We ran r2SCAN+rVV10 on monoclinic ordered InI₀.₂Cl₀.₈ [C2/m] and found that its hole effective mass at 8° from the a axis is 0.23 m₀, its b-axis hole mass m_h,b is 0.24 m₀ and its hole eff. mass (8° from ab-plane normal) is 4.2 m₀. When triclinic C₇H₇N₃O₆ [P1̄] is calculated with r2SCAN+rVV10 shifted to the HSE06 gap, the long-wavelength refractive index is 1.80, the high-frequency dielectric constant is 3.23, the optical constant n at 589 nm is 1.88, the birefringence Δn at long wavelengths is 0.540, the double refraction for 589 nm light is 0.674 and the reciprocal dispersive power is 12. We ran DFT-r2SCAN on CaPd2Zn9 [P6/mmm] and found that its ε_1 at 633 nm is -13 and its Im(ε) at 633 nm is 16. We ran r2SCAN+rVV10 shifted to the HSE06 gap on ZrSnSe3S [Pmn21] and found that its index of refraction for a-polarized light (589 nm) is 4.67, its n (E ∥ b, λ = 589 nm) is 3.66 and its refractive index at 589 nm for light polarized along c is 3.07. We ran DFT-r2SCAN on Mg4SiS6 [Cc] and found that its effective electron mass along c* is 0.39 m₀, its electron effective mass along [100] is 0.40 m₀ and its electron effective mass along [010] is 0.45 m₀. When monoclinic strontium aluminum germanide (Sr₂Al₂Ge₃) [C2/m] is calculated with DFT-r2SCAN, the elastic tensor component C44 is 37.7 GPa, the elastic tensor component C55 is 37.4 GPa, the elastic tensor component C66 is 25.7 GPa, the elastic tensor component C15 is -9.3 GPa, the elastic tensor component C25 is 6.9 GPa and the elastic tensor component C35 is -6.5 GPa. When rhombohedral europium rhenium oxide (Eu₆ReO₁₂) [R3̄] is calculated with DFT-r2SCAN, the Re–O nearest-neighbor distance is 1.89 Å and the Eu–O nearest-neighbor distance is 2.23 Å. We ran r2SCAN+rVV10 on triclinic C₁₆H₈S₄Se₄ [P1̄] and found that its calculated smallest direct band-gap energy E_g,dir is 2.77 eV. When monoclinic Y₄BiAs₂Se [P2/m] is calculated with r2SCAN+rVV10, the R at λ = 450 nm is 34 %, the R at λ = 550 nm is 32 %, the R at λ = 633 nm is 31 % and the R at λ = 650 nm is 31 %. When rhombohedral SnGeO₃ [R3̄] is calculated with r2SCAN+rVV10, the EFG tensor eigenvalue V_zz for Sn is -24.1 ×10²¹ V/m², the asymmetry parameter η of the Sn EFG tensor is 0.00, the EFG tensor eigenvalue V_zz for Ge is 1.63 ×10²¹ V/m², the asymmetry parameter η of the Ge EFG tensor is 0.00, the Ge quadrupolar coupling constant C_Q (absolute value) is 7.71 MHz and the maximum germanium nuclear quadrupole resonance (NQR) frequency is 1.28 MHz. We ran DFT-r2SCAN on tetragonal intermetallic Y₄RuRh₂ [I4/mmm] and found that its energy width ΔE of the hyperbolic window is 0.00 eV and its mean imaginary dielectric constant ε₂ due to interband transitions at wavelengths of 800 to 2500 nm is 33. When CaNi4Al8 [I4/mmm] is calculated with DFT-r2SCAN, the ε″ (interband, 3 eV) is 20 and the ε″ (interband, 5 eV) is 10.